Task: estimate the DFT-r2SCAN result for 12.5% Ce-substituted polar orthorhombic ZrO2 (space group Pca21), clustered dopant configuration (zero stress, Zr28Ce4O64 supercell, homogeneous switching with the polar and spacer layers exchanging roles) (remark: the same calculation in r2SCAN+rVV10 missed its lab check; real films switch at far lower fields).
Answer: intrinsic coercive field from max. dE/dP along the path, forward switching 6.4 MV/cm and homogeneous-switching coercive field from the path's steepest slope, backward 4.2 MV/cm

Q: What does DFT-r2SCAN give for wurtzite Ga0.75Sc0.25N with In on 12.5% of the cation sites (stress-free, one quasi-random Ga30Sc12In6N48 cell, uniform polarization reversal through the layered hexagonal structure) (remark: the same calculation in r2SCAN+rVV10 missed its lab check; real films switch at far lower fields)?
A: The intrinsic coercive field from max. dE/dP along the path, forward switching is 23.7 MV/cm and the homogeneous-switching coercive field from the path's steepest slope, backward is 23.7 MV/cm.

Task: estimate the DFT (LDA) result for polar orthorhombic (Pca21) ZrO2 with 12.5% Ge on the cation sites, the dopants filling adjacent cation planes in turn, normal to the a axis (unclamped Zr28Ge4O64 supercell, homogeneous polarization inversion via centrosymmetric Pbcm, O shifting across the cation planes) (remark: the same calculation in r2SCAN+rVV10 missed its lab check; real films switch at far lower fields).
Answer: intrinsic coercive field from max. dE/dP along the path, forward switching 14.3 MV/cm and homogeneous-switching coercive field from the path's steepest slope, backward 14.0 MV/cm

Q: What does DFT (LDA) give for polar orthorhombic (space group No. 29) Hf0.5Zr0.5O2 with Sc on 6.25% of cation sites, compensating V_O on 1.56% and uncompensated V_O on 1.56% of O sites (fully relaxed at zero stress, one Hf15Zr15Sc2O62 special quasirandom structure, uniform switching path that exchanges the polar and spacer layers) (remark: the same calculation in r2SCAN+rVV10 missed its lab check; real films switch at far lower fields)?
A: The intrinsic coercive field from max. dE/dP along the path, forward switching is 10.8 MV/cm and the homogeneous-switching coercive field from the path's steepest slope, backward is 8.1 MV/cm.

Task: estimate the DFT-PBEsol result for Pca2₁ Hf0.5Zr0.5O2 with 6.25% Sc on cation sites, compensated by vacancies on 1.56% of O sites (0 GPa, one Hf15Zr15Sc2O63 quasirandom supercell, spatially uniform +P to −P switching, cross-plane oxygen motion through Pbcm) (remark: the same calculation in r2SCAN+rVV10 missed its lab check; real films switch at far lower fields).
Answer: intrinsic coercive field from max. dE/dP along the path, forward switching 17.2 MV/cm and homogeneous-switching coercive field from the path's steepest slope, backward 16.7 MV/cm

Task: estimate the DFT (LDA) result for polar o-phase (Pca21) Hf0.25Zr0.75O2 containing uncompensated O vacancies at a site concentration of 4.69% (zero stress, single Zr24Hf8O61 SQS, homogeneous polarization switching via the tetragonal phase) (remark: the same calculation in r2SCAN+rVV10 missed its lab check; real films switch at far lower fields).
Answer: intrinsic coercive field from max. dE/dP along the path, forward switching 13.3 MV/cm and homogeneous-switching coercive field from the path's steepest slope, backward 13.2 MV/cm

Task: estimate the DFT-PBEsol result for polar orthorhombic (Pca21) HfO2 with Si on 6.25% of the cation sites ((111) film at -2% biaxial strain, one quasi-random Hf30Si2O64 cell, uniform polarization reversal with the polar and spacer layers swapping roles) (remark: the same calculation in r2SCAN+rVV10 missed its lab check; another path to the same state is lower; real films switch at far lower fields).
Answer: intrinsic coercive field from max. dE/dP along the path, forward switching 6.7 MV/cm and homogeneous-switching coercive field from the path's steepest slope, backward 6.5 MV/cm

Q: What does DFT-PBEsol give for ZrO2:(Al,Ta) in the polar Pca2₁ phase, on 6.25% and 6.25% of cation sites respectively (0 GPa, one Zr28Al2Ta2O64 quasirandom supercell, spatially uniform +P to −P switching, cross-plane oxygen motion through Pbcm) (remark: the same calculation in r2SCAN+rVV10 missed its lab check; real films switch at far lower fields)?
A: The intrinsic coercive field from max. dE/dP along the path, forward switching is 14.0 MV/cm and the homogeneous-switching coercive field from the path's steepest slope, backward is 14.4 MV/cm.

Task: estimate the DFT (LDA) result for wurtzite ZnO with Mg on 50% of the cation sites, with the dopants confined to every second basal plane (stress-free, Zn24Mg24O48 cell, uniform polarization reversal through the layered hexagonal structure) (remark: the same calculation in r2SCAN+rVV10 missed its lab check; real films switch at far lower fields).
Answer: intrinsic coercive field from max. dE/dP along the path, forward switching 9.6 MV/cm and homogeneous-switching coercive field from the path's steepest slope, backward 9.6 MV/cm

Task: estimate the DFT-r2SCAN result for Pca2_1 Hf0.5Zr0.5O2:Ge with 6.25% Ge on the cation sublattice and 1.56% uncompensated O vacancies on the O sublattice (zero stress, single Hf15Zr15Ge2O63 SQS, homogeneous polarization switching via the tetragonal phase) (remark: the same calculation in r2SCAN+rVV10 missed its lab check; the tetragonal structure is distorted; real films switch at far lower fields).
Answer: intrinsic coercive field from max. dE/dP along the path, forward switching 10.4 MV/cm and homogeneous-switching coercive field from the path's steepest slope, backward 11.1 MV/cm

Task: estimate the DFT-r2SCAN result for wurtzite AlN with Lu on 4.17% of the cation sites (stress-free, one quasi-random Al46Lu2N48 cell, uniform polarization reversal through the layered hexagonal structure) (remark: the same calculation in r2SCAN+rVV10 missed its lab check; real films switch at far lower fields).
Answer: intrinsic coercive field from max. dE/dP along the path, forward switching 31.0 MV/cm and homogeneous-switching coercive field from the path's steepest slope, backward 31.2 MV/cm

Task: estimate the DFT-PBEsol result for polar orthorhombic (Pca21) HfO2 with Ba on 3.12% of the cation sites and compensating vacancies on 1.56% of the O sites ((001) film at 0% biaxial strain, one quasi-random Hf31BaO63 cell, uniform polarization reversal with the polar and spacer layers swapping roles) (remark: the same calculation in r2SCAN+rVV10 missed its lab check; real films switch at far lower fields).
Answer: intrinsic coercive field from max. dE/dP along the path, forward switching 16.5 MV/cm and homogeneous-switching coercive field from the path's steepest slope, backward 11.4 MV/cm

Task: estimate the DFT (LDA) result for wurtzite-type Al0.67Sc0.33N with lanthanum substituted on 4.17% of the cation sites (fully relaxed, one Al30Sc16La2N48 SQS, uniform switching through the layered hexagonal (P6_3/mmc) structure) (remark: the same calculation in r2SCAN+rVV10 missed its lab check; real films switch at far lower fields).
Answer: intrinsic coercive field from max. dE/dP along the path, forward switching 11.1 MV/cm and homogeneous-switching coercive field from the path's steepest slope, backward 12.4 MV/cm

Task: estimate the r2SCAN+rVV10 result for Hf0.5Zr0.5O2:(In,Ta) in the polar Pca2₁ phase, on 3.12% and 3.12% of cation sites respectively (0 GPa, one Hf15Zr15InTaO64 quasirandom supercell, spatially uniform +P to −P switching, cross-plane oxygen motion through Pbcm) (remark: this method missed its lab check; real films switch at far lower fields).
Answer: intrinsic coercive field from max. dE/dP along the path, forward switching 15.7 MV/cm and homogeneous-switching coercive field from the path's steepest slope, backward 15.7 MV/cm

Task: estimate the DFT (LDA) result for HfO2:(Lu,Ta) in the polar Pca2₁ phase, on 6.25% and 6.25% of cation sites respectively (0 GPa, one Hf28Lu2Ta2O64 quasirandom supercell, spatially uniform +P to −P switching, cross-plane oxygen motion through Pbcm) (remark: the same calculation in r2SCAN+rVV10 missed its lab check; real films switch at far lower fields).
Answer: intrinsic coercive field from max. dE/dP along the path, forward switching 18.6 MV/cm and homogeneous-switching coercive field from the path's steepest slope, backward 18.8 MV/cm

Task: estimate the DFT-PBEsol result for wurtzite-type AlN with boron substituted on 16.7% of the cation sites ((0001) film, +1% biaxial strain, Al40B8N48 SQS cell, homogeneous polarization switching via the h-BN-like structure) (remark: the same calculation in r2SCAN+rVV10 missed its lab check; real films switch at far lower fields).
Answer: intrinsic coercive field from max. dE/dP along the path, forward switching 33.2 MV/cm and homogeneous-switching coercive field from the path's steepest slope, backward 32.8 MV/cm

Q: What does DFT (LDA) give for wurtzite-type GaN with neodymium substituted on 8.33% of the cation sites (fully relaxed, one Ga44Nd4N48 SQS, uniform switching through the layered hexagonal (P6_3/mmc) structure) (remark: the same calculation in r2SCAN+rVV10 missed its lab check; real films switch at far lower fields)?
A: The intrinsic coercive field from max. dE/dP along the path, forward switching is 36.8 MV/cm and the homogeneous-switching coercive field from the path's steepest slope, backward is 36.6 MV/cm.

Q: What does DFT-PBEsol give for Y,Gd-codoped polar orthorhombic (Pca2_1) Hf0.5Zr0.5O2 with Y on 3.12% and Gd on 3.12% of the cation sites and compensating vacancies on 1.56% of the O sites (zero stress, single Hf15Zr15YGdO63 SQS, homogeneous polarization switching via the tetragonal phase) (remark: the same calculation in r2SCAN+rVV10 missed its lab check; real films switch at far lower fields)?
A: The intrinsic coercive field from max. dE/dP along the path, forward switching is 10.6 MV/cm and the homogeneous-switching coercive field from the path's steepest slope, backward is 8.2 MV/cm.

Q: What does DFT-PBEsol give for wurtzite-type Ga0.75Sc0.25N with lutetium substituted on 2.08% of the cation sites (fully relaxed, one Ga35Sc12LuN48 SQS, uniform switching through the layered hexagonal (P6_3/mmc) structure) (remark: the same calculation in r2SCAN+rVV10 missed its lab check; real films switch at far lower fields)?
A: The intrinsic coercive field from max. dE/dP along the path, forward switching is 22.7 MV/cm and the homogeneous-switching coercive field from the path's steepest slope, backward is 22.6 MV/cm.

Task: estimate the DFT (LDA) result for wurtzite GaN with Sc on 16.7% of the cation sites ((0001) film at +1% biaxial strain, one quasi-random Ga40Sc8N48 cell, uniform polarization reversal through the layered hexagonal structure) (remark: the same calculation in r2SCAN+rVV10 missed its lab check; real films switch at far lower fields).
Answer: intrinsic coercive field from max. dE/dP along the path, forward switching 31.2 MV/cm and homogeneous-switching coercive field from the path's steepest slope, backward 31.4 MV/cm

Task: estimate the r2SCAN+rVV10 result for Pca2₁ ZrO2 with 3.12% Ba on cation sites, compensated by vacancies on 1.56% of O sites ((001) thin film, in-plane biaxial strain -2%, one Zr31BaO63 quasirandom supercell, homogeneous ferroelectric switching along the Pbcm path in which O²⁻ penetrates the cation planes) (remark: this method missed its lab check; real films switch at far lower fields).
Answer: intrinsic coercive field from max. dE/dP along the path, forward switching 17.3 MV/cm and homogeneous-switching coercive field from the path's steepest slope, backward 15.1 MV/cm

Task: estimate the r2SCAN+rVV10 result for Pca2₁ Hf0.5Zr0.5O2 with 6.25% La on cation sites, compensated by vacancies on 1.56% of O sites ((001) film, -1% biaxial strain, Hf15Zr15La2O63 SQS cell, homogeneous polarization switching via the tetragonal phase) (remark: this method missed its lab check; the tetragonal structure is distorted; real films switch at far lower fields).
Answer: intrinsic coercive field from max. dE/dP along the path, forward switching 17.6 MV/cm and homogeneous-switching coercive field from the path's steepest slope, backward 7.5 MV/cm

Task: estimate the DFT (LDA) result for wurtzite-structure AlN alloyed with In at 25% cation-site occupancy, In atoms filling entire columns along c (zero stress, Al36In12N48 supercell, homogeneous polarization switching via the layered hexagonal phase) (remark: the same calculation in r2SCAN+rVV10 missed its lab check; real films switch at far lower fields).
Answer: intrinsic coercive field from max. dE/dP along the path, forward switching 37.2 MV/cm and homogeneous-switching coercive field from the path's steepest slope, backward 37.1 MV/cm

Task: estimate the r2SCAN+rVV10 result for polar orthorhombic (Pca21) HfO2 with Al on 12.5% of the cation sites and compensating vacancies on 3.12% of the O sites, with the dopants filling adjacent cation planes in turn, normal to the polar phase's c axis (stress-free, Hf28Al4O62 cell, uniform polarization reversal with the polar and spacer layers swapping roles) (remark: this method missed its lab check; real films switch at far lower fields).
Answer: intrinsic coercive field from max. dE/dP along the path, forward switching 9.1 MV/cm and homogeneous-switching coercive field from the path's steepest slope, backward 5.4 MV/cm

Q: What does DFT-PBEsol give for Pca2₁ ZrO2 with 3.12% Cd on cation sites, compensated by vacancies on 1.56% of O sites (fully relaxed at zero stress, one Zr31CdO63 special quasirandom structure, uniform switching path that exchanges the polar and spacer layers) (remark: the same calculation in r2SCAN+rVV10 missed its lab check; real films switch at far lower fields)?
A: The intrinsic coercive field from max. dE/dP along the path, forward switching is 8.7 MV/cm and the homogeneous-switching coercive field from the path's steepest slope, backward is 7.7 MV/cm.

Q: What does DFT (LDA) give for wurtzite Al0.75Sc0.25N with Zn on 8.33% of the cation sites and Si on 8.33% of the cation sites (stress-free, one quasi-random Al28Sc12Si4Zn4N48 cell, uniform polarization reversal through the layered hexagonal structure) (remark: the same calculation in r2SCAN+rVV10 missed its lab check; real films switch at far lower fields)?
A: The intrinsic coercive field from max. dE/dP along the path, forward switching is 15.1 MV/cm and the homogeneous-switching coercive field from the path's steepest slope, backward is 15.2 MV/cm.

Task: estimate the r2SCAN+rVV10 result for Pca2₁ Hf0.5Zr0.5O2 with 6.25% Y on cation sites, compensated by vacancies on 1.56% of O sites ((111) film, -3% biaxial strain, Hf15Zr15Y2O63 SQS cell, homogeneous polarization switching via the tetragonal phase) (remark: this method missed its lab check; real films switch at far lower fields).
Answer: intrinsic coercive field from max. dE/dP along the path, forward switching 8.1 MV/cm and homogeneous-switching coercive field from the path's steepest slope, backward 8.8 MV/cm

Q: What does DFT-PBEsol give for Pca2₁ Hf0.5Zr0.5O2 with 6.25% Ga on cation sites, compensated by vacancies on 1.56% of O sites ((111) film, 0% biaxial strain, Hf15Zr15Ga2O63 SQS cell, homogeneous polarization switching via the tetragonal phase) (remark: the same calculation in r2SCAN+rVV10 missed its lab check; the tetragonal structure is distorted; real films switch at far lower fields)?
A: The intrinsic coercive field from max. dE/dP along the path, forward switching is 7.9 MV/cm and the homogeneous-switching coercive field from the path's steepest slope, backward is 4.7 MV/cm.

Q: What does r2SCAN+rVV10 give for HfO2 (Pca2₁) (-2% biaxially strained (101) film, homogeneous polarization reversal, O ions traversing the metal planes, Pbcm path) (remark: this method missed its lab check; real films switch at far lower fields)?
A: The intrinsic coercive field from max. dE/dP along the path, forward switching is 15.7 MV/cm and the homogeneous-switching coercive field from the path's steepest slope, backward is 15.8 MV/cm.

Task: estimate the DFT (LDA) result for wurtzite-type Al0.67Sc0.33N with gallium substituted on 8.33% of the cation sites ((0001) film, -2% biaxial strain, Al28Sc16Ga4N48 SQS cell, homogeneous polarization switching via the h-BN-like structure) (remark: the same calculation in r2SCAN+rVV10 missed its lab check; real films switch at far lower fields).
Answer: intrinsic coercive field from max. dE/dP along the path, forward switching 29.0 MV/cm and homogeneous-switching coercive field from the path's steepest slope, backward 29.2 MV/cm

Task: estimate the DFT-PBEsol result for wurtzite-type AlN with indium substituted on 16.7% of the cation sites ((0001) film, +2% biaxial strain, Al40In8N48 SQS cell, homogeneous polarization switching via the h-BN-like structure) (remark: the same calculation in r2SCAN+rVV10 missed its lab check; real films switch at far lower fields).
Answer: intrinsic coercive field from max. dE/dP along the path, forward switching 29.4 MV/cm and homogeneous-switching coercive field from the path's steepest slope, backward 29.2 MV/cm

Task: estimate the DFT-PBEsol result for ZrO2:(Sc,Ta) in the polar Pca2₁ phase, on 6.25% and 6.25% of cation sites respectively (zero stress, single Zr28Sc2Ta2O64 SQS, homogeneous polarization switching via the tetragonal phase) (remark: the same calculation in r2SCAN+rVV10 missed its lab check; real films switch at far lower fields).
Answer: intrinsic coercive field from max. dE/dP along the path, forward switching 11.0 MV/cm and homogeneous-switching coercive field from the path's steepest slope, backward 12.0 MV/cm